| formula | functional | remark | adsorption energy from the free atom (negative if bound) [eV] |
|---|---|---|---|
| single Co adatom on Cu(111) with Zr in a quarter of its top layer | RPBE | the same calculation in r2SCAN+rVV10 missed its lab check on metal adatoms; the adatom is metastable, as it's lower once it enters or rearranges the surface; functionals disagree on its spin; the added element's arrangement is assumed | -2.989 |
| single Si adatom on the Rh(100) surface | GGA-PBEsol | not checked against measurements | -7.133 |